- Pb4CdS3Se2 in R3m, +1.5% biaxial strain in the (11-20) plane: r2SCAN volume per atom 26.8 Å^3/atom
- InSbO2 in R-3m: SevenNet-l3i5 (machine-learned potential) volume per atom 16.4 Å^3/atom